First-principles data

At the PET-OMAD-S (machine-learned potential) level, Bi$_{2}$GeO$_{5}$ [Cmc2$_{1}$] ((100) plane strained biaxially by +1%) shows a strain energy of 0.916 meV atom⁻¹ and a mean in-plane stress (negative in compression) of 1.001 GPa.
At the HSE level, ordered Sn$_{0.1875}$Ge$_{0.75}$Si$_{0.0625}$ [R3m] ((0001) plane strained biaxially by -1.6%) (remark: doubtful) shows a strain energy of 6.606 meV atom⁻¹.
At the MACE-MPA-0+D3(BJ) (machine-learned potential) level, La$_{2}$Te$_{2}$S [R-3m] (+3% biaxial (0001) strain at constant perpendicular cell length) shows a strain energy of 11.77 meV atom⁻¹ and a mean in-plane stress (negative in compression) of 1.734 GPa.
At the SOGGA level, Li$_{4}$SiGeS$_{6}$ [Cm] ((001) plane strained biaxially by +3%) shows a strain energy of 6.894 meV atom⁻¹ and a mean in-plane stress (negative in compression) of 1.964 GPa.
At the GGA-PBEsol level, AgCu2Al [Pm] (+2.4% uniaxial strain along [010], other dimensions held) (remark: doubtful) shows a strain energy of 4.177 meV atom⁻¹.
At the vdW-DF-C09 level, ZnHgSSe [P3m1] (-3% biaxial strain in the (10-10) plane) shows a strain energy of 9.902 meV atom⁻¹ and a mean in-plane stress (negative in compression) of -2.296 GPa.
According to PET-MAD-S 1.6 (machine-learned potential), In$_{2}$TiF$_{6}$ [P-3m1] (+0.8% uniaxial strain parallel to [1-100]) has a strain energy of 0.103 meV atom⁻¹ and a σ (uniaxial, tension positive) of 0.220 GPa.
At the PET-OMat-S+D3(BJ) (machine-learned potential) level, KC$_{2}$N$_{2}$I [C2/m] (+2% [010] uniaxial strain, lateral dimensions fixed) shows a strain energy of 0.569 meV atom⁻¹ and a σ (uniaxial, tension positive) of 0.303 GPa.